{"compound": "NiSi(010) (clean surface, Pnma indexing, b = shortest axis)", "system": "surface Ni atom (bonded to 4 Si, and to Cl of the adsorbate; 0.2 Å above the adsorbate-free surface's top heavy atom; one of 2 alike) beside reacted MoOCl4 (split into Cl3MoO (on Ni and Si) and Cl (on Si)), adsorption density 0.89 nm⁻²", "method": "RPBE ΔSCF on r²SCAN+rVV10 geometries", "remark": "its lab check passed, but had no case like this; the thin slab distorts; the surface is metastable, as it has a lower form; other products may be lower", "core-level Ni 2p3/2 binding-energy shift (relative to the substrate's own line) [eV]": -0.88}
{"compound": "amorphous gallium zinc oxide with an atomic Ga:Zn ratio of 5:1", "system": "Ga atom (neighbours O at 1.78, 1.84 and 1.85 Å; H at 1.61 Å; nearest metal Ga at 2.80 Å; 1.61 Å from the defect) at an O vacancy holding two H (charge 0; as two H on metals; the missing O was bonded to 3 Ga; nearest metals Ga at 1.6 Å, Ga at 2.0 Å, Ga at 2.1 Å, Ga at 3.5 Å and Ga at 3.5 Å)", "method": "r2SCAN meta-GGA", "remark": "such values missed their lab check; a learned potential made the glass", "quadrupole coupling C_Q of ⁷¹Ga [MHz]": -18.6, "field-gradient asymmetry η": 0.34}
{"compound": "regular Si-O bond near the a-SiO₂/a-InGaZnO₄ interface", "system": "0.1 Å into the amorphous InGaZnO4 from interface 2, total charge 0, reaction: Si-O + H2O → Si-OH + H-O", "method": "RPBE + transition-state theory with a kT/h prefactor", "remark": "one path at one site in one model; not checked against measurements", "log10 of the zero-point-corrected forward rate per second (at 125 °C)": -2.6, "log10 of the zero-point-corrected forward rate per second (at 400 °C)": 4.0}
{"compound": "SiOₓ glass (x = 1.75, simulated as Si₄₀O₇₀)", "system": "reaction Si-O + HF → Si-F + H-O of one molecule with one Si-O bond, one bond chosen for product stability, 1.63 Å long, coordination 4 O at the attacked Si and 2 Si at the leaving O, angle at that O 139°", "method": "rev-vdW-DF2 on r²SCAN+rVV10 geometries", "remark": "barely checked against measurements; the glass is a bond-switching model; probably about 0.2 eV too low, to judge by coupled cluster on molecules", "transition-state energy (relative to the free gas and the empty glass) [eV]": 0.81, "activation barrier (from the molecule's lowest state beside the bond) [eV]": 1.21}